Hf<sub>3</sub>Mg<sub>2</sub>Se<sub>8</sub> (#198), Li in an interstitial position (Li<sub>i</sub>) by r2SCAN+rVV10 → relaxation volume of one Li interstitial 5.3 Å3, total magnetic moment of the cell with one extra Li atom relative to the pristine cell 0.00 μ_B
Mg<sub>2</sub>Se<sub>8</sub>Sn<sub>3</sub> (#198), Li in an interstitial position (Li<sub>i</sub>) by r2SCAN+rVV10 → relaxation volume of one Li interstitial 12.7 Å3, total magnetic moment of the cell with one extra Li atom relative to the pristine cell 0.00 μ_B
α-Ag<sub>3</sub>O<sub>4</sub>V, Li in an interstitial position (Li<sub>i</sub>) by r²SCAN → relaxation volume of one Li interstitial 7.3 Å3, total magnetic moment of the cell with one extra Li atom relative to the pristine cell 0.00 μ_B